Crystal, Space group, Case, Theory, Result
platinum digermanide, Fm-3m, -, "r2SCAN, from the Fermi surface", mean plasma frequency 6.27 eV
PdCu2Te, I4/mmm, -, r2SCAN, phonon-limited resistivity at 300 K along the best direction in r2SCAN 29.35 μΩ cm; ratio of the highest to the lowest resistivity by direction in r2SCAN 3.78; phonon-limited resistivity at 77 K by Ziman's formula in r2SCAN 8.24 μΩ cm; rise of the phonon-limited resistivity with temperature at 300 K in r2SCAN 0.344 % per K; Drude lifetime of the electrons at 300 K in r2SCAN 8.9 fs; plasma energy in r2SCAN 3.77 eV
PrAg2Al3, P6/mmm, -, r2SCAN, phonon-limited resistivity at 300 K along the best direction in r2SCAN 18.11 μΩ cm; ratio of the highest to the lowest resistivity by direction in r2SCAN 1.08; phonon-limited resistivity at 77 K by Ziman's formula in r2SCAN 3.22 μΩ cm; rise of the phonon-limited resistivity with temperature at 300 K in r2SCAN 0.360 % per K; Drude lifetime of the electrons at 300 K in r2SCAN 14.1 fs; plasma energy in r2SCAN 4.32 eV
La2Pt2O7, Fd-3m, temperature: 300, r2SCAN, lattice thermal conductivity in its best direction at 300 K by the Boltzmann equation in r2SCAN 12.39 W/(m K); mean lattice thermal conductivity with one isotope of each element at 300 K by the Boltzmann equation in r2SCAN 12.43 W/(m K); share of the heat-carrying phonons' scattering that is by four-phonon collisions at 300 K by the Boltzmann equation in r2SCAN 5.0 %; free path beyond which half of the heat is carried at 300 K by the Boltzmann equation in r2SCAN 138.3 nm; lattice thermal conductivity along a at 300 K by the Boltzmann equation in r2SCAN 12.39 W/(m K); lattice thermal conductivity along b at 300 K by the Boltzmann equation in r2SCAN 12.39 W/(m K)